1. Sr<sub>2</sub>ZnWO<sub>6</sub> (strontium zinc tungstate) [P2<sub>1</sub>/c], iron dopant on a zinc site: r²SCAN with HSE06 band edges (remark: further charges may be stable; The perfect crystal gains by a distortion that a defect or a carrier set off in another calculation, so it is probably unstable at 0 K, and these numbers are for the undistorted form) zero-phonon line (ZPL) for hole capture at q = 0 3.12 eV, lattice relaxation energy for hole capture by the 0 charge state 0.70 eV, avg. phonon energy (h⁺ capture at q = 0) 84 meV, lower-bound Huang-Rhys factor for capture of a hole by the defect with charge 0 8.4, crossing-point barrier for nonradiative multiphonon hole capture by the center in charge state 0 2.07 eV, PL peak position for radiative hole capture by the 0 charge state 2.41 eV
2. Dy<sub>3</sub>CuGeSe<sub>7</sub> [P6<sub>3</sub>], antisite copper on the dysprosium sublattice: r²SCAN with HSE06 band edges (remark: further charges may be stable) zero-phonon energy for electron capture at a centre of charge -1 0.92 eV, relaxation energy for electron capture in charge state -1 0.20 eV, luminescence peak if a centre of charge -1 captures an electron radiatively 0.72 eV, PL band width W(300 K) for electron capture by the -1 state 0.25 eV
3. 1T-ZrS2 [P-3m1], Zr vacancy: r²SCAN+rVV10 with HSE06 band edges zero-phonon line (ZPL) for hole capture at q = -4 0.88 eV, lattice relaxation energy for hole capture by the -4 charge state 0.24 eV, PL peak position for radiative hole capture by the -4 charge state 0.63 eV, PL band width W(300 K) for hole capture by the -4 state 0.26 eV
4. La<sub>3</sub>BO<sub>3</sub>N<sub>2</sub> [Pnma], antisite nitrogen on the oxygen sublattice, site 4c at 0.4 0.25 0.42: r²SCAN with HSE06 band edges zero-phonon energy for electron capture at a centre of charge 0 1.39 eV, relaxation energy for electron capture in charge state 0 0.76 eV, average phonon energy ⟨ħω⟩ for electron trapping at a defect of charge 0 66 meV, lower limit on the Huang–Rhys factor for electron capture by a center of charge 0 11.6, classical barrier height E<sub>b</sub> for radiationless electron capture at defect charge 0 0.13 eV, luminescence peak if a centre of charge 0 captures an electron radiatively 0.63 eV
5. ScAl<sub>3</sub>N<sub>4</sub> [Cm], antisite nitrogen on the aluminum sublattice, site 2a at 0.49 0 0.49: r²SCAN with HSE06 band edges zero-phonon line (ZPL) for hole capture at q = -1 2.92 eV, lattice relaxation energy for hole capture by the -1 charge state 0.72 eV, avg. phonon energy (h⁺ capture at q = -1) 91 meV, lower-bound Huang-Rhys factor for capture of a hole by the defect with charge -1 7.9, crossing-point barrier for nonradiative multiphonon hole capture by the center in charge state -1 1.66 eV, PL peak position for radiative hole capture by the -1 charge state 2.19 eV
6. CaSc<sub>2</sub>O<sub>4</sub> (calcium scandate) [Fd-3m], calcium vacancy: r²SCAN with HSE06 band edges zero-phonon energy for electron capture at a centre of charge -1 3.93 eV, relaxation energy for electron capture in charge state -1 1.21 eV, average phonon energy ⟨ħω⟩ for electron trapping at a defect of charge -1 60 meV, lower limit on the Huang–Rhys factor for electron capture by a center of charge -1 20.3, classical barrier height E<sub>b</sub> for radiationless electron capture at defect charge -1 1.52 eV, luminescence peak if a centre of charge -1 captures an electron radiatively 2.72 eV
7. keutschite (AgCu<sub>2</sub>AsS<sub>4</sub>), molybdenum dopant on an arsenic site: r²SCAN with HSE06 band edges zero-phonon line (ZPL) for hole capture at q = 0 0.72 eV, lattice relaxation energy for hole capture by the 0 charge state 0.07 eV, PL peak position for radiative hole capture by the 0 charge state 0.65 eV, PL band width W(300 K) for hole capture by the 0 state 0.15 eV
8. Cd<sub>3</sub>(AsO<sub>4</sub>)<sub>2</sub> (cadmium arsenate) [P2<sub>1</sub>/c], oxygen vacancy, site 4e at 0.12 0.56 0.11: r²SCAN with HSE06 band edges (remark: further charges may be stable) zero-phonon energy for electron capture at a centre of charge +1 1.83 eV, relaxation energy for electron capture in charge state +1 1.19 eV, average phonon energy ⟨ħω⟩ for electron trapping at a defect of charge +1 41 meV, lower limit on the Huang–Rhys factor for electron capture by a center of charge +1 28.7, classical barrier height E<sub>b</sub> for radiationless electron capture at defect charge +1 0.09 eV, luminescence peak if a centre of charge +1 captures an electron radiatively 0.64 eV
9. alpha-strontium aluminate, lithium dopant on a strontium site, site 2a at 0.2 0 0.03: r²SCAN with HSE06 band edges (remark: further charges may be stable) zero-phonon energy for electron capture at a centre of charge 0 4.28 eV, relaxation energy for electron capture in charge state 0 1.30 eV, average phonon energy ⟨ħω⟩ for electron trapping at a defect of charge 0 66 meV, lower limit on the Huang–Rhys factor for electron capture by a center of charge 0 19.6, classical barrier height E<sub>b</sub> for radiationless electron capture at defect charge 0 1.71 eV, luminescence peak if a centre of charge 0 captures an electron radiatively 2.98 eV
10. GaS (gallium(II) sulfide) [P-6m2], chlorine dopant on a sulfur site, site 2i at 2/3 1/3 0.15: r²SCAN+rVV10 with HSE06 band edges zero-phonon line (ZPL) for hole capture at q = 0 1.61 eV, lattice relaxation energy for hole capture by the 0 charge state 0.61 eV, avg. phonon energy (h⁺ capture at q = 0) 21 meV, lower-bound Huang-Rhys factor for capture of a hole by the defect with charge 0 28.6, crossing-point barrier for nonradiative multiphonon hole capture by the center in charge state 0 0.41 eV, PL peak position for radiative hole capture by the 0 charge state 1.00 eV
11. Cu<sub>2</sub>GaBS<sub>4</sub> [I-4], antisite sulfur on the boron sublattice: r²SCAN with HSE06 band edges zero-phonon line (ZPL) for hole capture at q = -2 1.55 eV, lattice relaxation energy for hole capture by the -2 charge state 0.13 eV, PL peak position for radiative hole capture by the -2 charge state 1.42 eV, PL band width W(300 K) for hole capture by the -2 state 0.20 eV
12. MgCd3Te4 [I-42m], Co on Mg's site: r²SCAN+rVV10 with HSE06 band edges zero-phonon line (ZPL) for hole capture at q = -1 1.67 eV, lattice relaxation energy for hole capture by the -1 charge state 0.17 eV, avg. phonon energy (h⁺ capture at q = -1) 13 meV, lower-bound Huang-Rhys factor for capture of a hole by the defect with charge -1 13.4, crossing-point barrier for nonradiative multiphonon hole capture by the center in charge state -1 3.25 eV, PL peak position for radiative hole capture by the -1 charge state 1.50 eV